Calculated properties

Q: What does PBEsol on HSE06 geometries give for a Ga dangling bond (backed by three N) with added O (charge +1; 0.3 Å into the GaN from the interface at the Ga face (0001) of GaN; nearest its centre are Ga at 0.9 Å, O at 0.9 Å and N at 1.8 Å) in a stack of GaN capped with SiO2 on its polar surfaces (remark: atoms' shifts narrowly missed their lab check; one small model of the interface)?
A: The defect-induced Ga 2p core-level binding energy shift (initial-state approximation, single atom at 3.1 Å from the defect centre, higher-valued of 2 groups there) is 0.47 eV, the defect-induced O 1s BE shift in the initial-state approximation (one atom, 3.2 Å from the defect center) is 0.58 eV, the defect-induced Ga 2p BE shift in the initial-state approximation (one atom, 3.2 Å from the defect center) is 0.48 eV, the defect-induced Ga 2p BE shift in the initial-state approximation (one atom, 3.3 Å from the defect center) is 0.82 eV, the defect-induced O 1s BE shift in the initial-state approximation (one atom, 3.4 Å from the defect center) is 0.42 eV and the defect-induced Ga 2p BE shift in the initial-state approximation (one atom, 3.5 Å from the defect center) is 0.53 eV.